CaAgGaF6 (No. 163) / DFT (r2SCAN) / hull distance: 54 meV/atom / E_coh per atom: 4.38 eV per atom / calculated density: 4.23 g/cc
Cs3InCr2Cl9 (No. 164) / hybrid DFT (HSE06) / size of the largest magnetic moment inside any chromium atomic sphere: 3.57 μ_B
In3S4 (No. 227) / DFT (r2SCAN) / G-modulus: 11.3 GPa / Young's modulus: 32.0 GPa / Poisson's ratio σ: 0.41 / calculated density: 4.66 g/cc / bulk modulus: 61.5 GPa / universal elastic anisotropy index: 1.2
Y2CuAu4Ga3 (P-4m2) / DFT (r2SCAN) / 4s orbital population per Ga atom (occupied states): 1.3 / Ga 4s-band center vs. EF (occupied states): -6.94 eV / 4p orbital population per Ga atom (occupied states): 2.6 / Ga 4p-band center vs. EF (occupied states): -3.28 eV
Ti3TlC (No. 221) / DFT (r2SCAN) / 3d orbital population per Ti atom (occupied states): 2.8 / Ti 3d-band center vs. EF (occupied states): -2.11 eV / 6s orbital population per Tl atom (occupied states): 1.3 / Tl 6s-band center vs. EF (occupied states): -7.96 eV / 6p orbital population per Tl atom (occupied states): 2.7 / Tl 6p-band center vs. EF (occupied states): -2.59 eV
Na2Sn2S3 (No. 8) / hybrid DFT (HSE06) / calculated smallest direct gap: 1.97 eV / bandgap calculated with spin–orbit coupling (SOC): 1.90 eV / calculated SOC-corrected minimum direct gap: 1.96 eV
V5Fe6Zn (Immm) / DFT (r2SCAN) / single-crystal elastic constant C44: 90.0 GPa / single-crystal elastic constant C55: 64.7 GPa / single-crystal elastic constant C66: 99.7 GPa
BaNi2In3 (No. 63) / DFT (r2SCAN) / ρλ product along the least favorable axis: 24.5 ×10⁻¹⁶ Ω m²